tetragonal Ta3S2 (I4/mmm), neutral interstitial C atom (C_i), calculated in a cell of 25 atoms
functional: r2SCAN meta-GGA
electronic density of states near the Fermi level (within about 0.4 eV): 0.427 states/eV per atom

Zr4C2SbAs (P-6m2), neutral Zr vacancy (site 2 of 2), 32-atom cell
functional: MS0
electronic density of states near the Fermi level (within about 0.4 eV): 0.415 states/eV per atom

cubic TiCr2 (Fd-3m), Nb substituting for Ti (NbTi), 1 out of 8
functional: r2SCAN meta-GGA
electronic density of states near the Fermi level (within about 0.4 eV): 0.576 states/eV per atom

trigonal Sc3HfC2S2 (P3m1)
functional: MS-PBEl
electronic density of states near the Fermi level (within about 0.4 eV): 0.253 states/eV per atom

trigonal Ca3Al4Sn2 (P31m), As substituting for Sn (AsSn), 1 out of 6
functional: r2SCAN meta-GGA
electronic density of states near the Fermi level (within about 0.4 eV): 0.318 states/eV per atom

trigonal YSb4Te7 (P-3m1), neutral interstitial H atom (H_i), calculated in a cell of 36 atoms
functional: optB88-vdW
electronic density of states near the Fermi level (within about 0.4 eV): 0.333 states/eV per atom

tetragonal La2CuZn4Al3 (P-4m2)
functional: GGA-PBEsol
electronic density of states near the Fermi level (within about 0.4 eV): 0.493 states/eV per atom

L12 NbRu3 (Pm-3m)
functional: vdW-DF3-opt1
electronic density of states near the Fermi level (within about 0.4 eV): 1.110 states/eV per atom

Ba2Sr3In5Sn (P-6m2), neutral Sn-on-In antisite (10-fold site), 33-atom cell
functional: r2SCAN meta-GGA
electronic density of states near the Fermi level (within about 0.4 eV): 0.360 states/eV per atom

W
functional: WC
electronic density of states near the Fermi level (within about 0.4 eV): 0.487 states/eV per atom

L12 Ni3Al, In substituting for Al (InAl), x_In = 25%
functional: r2SCAN meta-GGA
electronic density of states near the Fermi level (within about 0.4 eV): 0.654 states/eV per atom
spin polarisation near the Fermi level: -51.19 %
net spin magnetic moment per cell: 3.568 μ_B
largest atomic spin magnetic moment: 0.332 μ_B

orthorhombic Ti3GaC (Cmcm)
functional: AM05
electronic density of states near the Fermi level (within about 0.4 eV): 0.693 states/eV per atom

SrAl3Si (I4mm)
functional: DFT-LDA
electronic density of states near the Fermi level (within about 0.4 eV): 0.389 states/eV per atom

orthorhombic Mg4La2NiAu (Amm2), neutral Mg monovacancy (VMg) (next to 1 Au, 5 La, 4 Mg and 2 Ni), calculated in a cell of 32 atoms
functional: r2SCAN+SOC
electronic density of states near the Fermi level (within about 0.4 eV): 0.629 states/eV per atom

Sc8SnBi3 (I4mm)
functional: r2SCAN meta-GGA
electronic density of states near the Fermi level (within about 0.4 eV): 0.798 states/eV per atom
mixing enthalpy with respect to P4/nmm Sc2Sn and P4/nmm Sc2Bi: -7.484 meV per atom

cubic Ba4SrSn3O12 (Im-3m), neutral Sr antisite on the Ba site (SrBa), calculated in a cell of 40 atoms
functional: MS-B86bl
electronic density of states near the Fermi level (within about 0.4 eV): 0.765 states/eV per atom

CsCl-type USb, Bi substituting for Sb (BiSb), 1 out of 16
functional: DFT-LDA
electronic density of states near the Fermi level (within about 0.4 eV): 2.819 states/eV per atom
spin polarisation near the Fermi level: 70.73 %
net spin magnetic moment per cell: 41.14 μ_B
largest atomic spin magnetic moment: 2.182 μ_B

B2 RuSi, W substituting for Si (WSi), 1 out of 16
functional: GGA-PBEsol
electronic density of states near the Fermi level (within about 0.4 eV): 0.408 states/eV per atom

LaUW2B8 (Amm2)
functional: r2SCAN meta-GGA
electronic density of states near the Fermi level (within about 0.4 eV): 0.352 states/eV per atom
spin polarisation near the Fermi level: 33.74 %
largest atomic spin magnetic moment: 1.762 μ_B

W3SnS7Se (P3m1), Bi substituting for S (site 7 of 7), 1 in 21
functional: r2SCAN meta-GGA
electronic density of states near the Fermi level (within about 0.4 eV): 0.187 states/eV per atom

monoclinic NiMoAlB2 (C2/m)
functional: vdW-DF
electronic density of states near the Fermi level (within about 0.4 eV): 0.368 states/eV per atom

orthorhombic Rh3AuZn4 (Pmmm), Cd substituting for Au (CdAu), 1 out of 4
functional: r2SCAN meta-GGA
electronic density of states near the Fermi level (within about 0.4 eV): 0.297 states/eV per atom

tetragonal Sr2Mg5Si3 (P4mm), neutral Si antisite on the Mg site (SiMg) (8-fold site), calculated in a cell of 30 atoms
functional: r2SCAN meta-GGA
electronic density of states near the Fermi level (within about 0.4 eV): 0.236 states/eV per atom

Co3Si (P63/mmc), Al substituting for Si, 1 in 6
functional: r2SCAN+rVV10
electronic density of states near the Fermi level (within about 0.4 eV): 0.910 states/eV per atom
spin polarisation near the Fermi level: -61.34 %
net spin magnetic moment per cell: 23.46 μ_B
largest atomic spin magnetic moment: 1.429 μ_B

monoclinic Sr3Ag2In9 (C2/m), neutral In interstitial (In_i), calculated in a cell of 28 atoms
functional: HSE06 hybrid DFT
electronic density of states near the Fermi level (within about 0.4 eV): 0.287 states/eV per atom

Ni3Sn-type Ti3In, Cu substituting for In (CuIn), x_Cu = 25%
functional: r2SCAN+SOC
electronic density of states near the Fermi level (within about 0.4 eV): 1.267 states/eV per atom

Pt5SSe4Te5 (P3m1), neutral Cu interstitial, 45-atom cell
functional: MGGAC
electronic density of states near the Fermi level (within about 0.4 eV): 0.338 states/eV per atom

orthorhombic Mo4C3Si (Pmm2)
functional: HSE06 hybrid DFT
electronic density of states near the Fermi level (within about 0.4 eV): 0.271 states/eV per atom

orthorhombic Sr2Pd4ZnP3 (C222), Au substituting for Pd (AuPd) (site 1 of 3), 1 out of 12
functional: r2SCAN+SOC
electronic density of states near the Fermi level (within about 0.4 eV): 0.434 states/eV per atom

trigonal Pt3Pd3GeSi2 (P3), neutral interstitial O atom (O_i), calculated in a cell of 27 atoms
functional: HSE06 hybrid DFT
electronic density of states near the Fermi level (within about 0.4 eV): 0.234 states/eV per atom

monoclinic Si5C (Cm)
functional: r2SCAN-L
electronic density of states near the Fermi level (within about 0.4 eV): 0.045 states/eV per atom

pyrite-type IrO2, Cd substituting for Ir (CdIr), 1 out of 16
functional: HSE06 hybrid DFT
remark: doubtful: the average over energy may be far from the value at the Fermi level itself, and can even change the other way
electronic density of states near the Fermi level (within about 0.4 eV): 0.469 states/eV per atom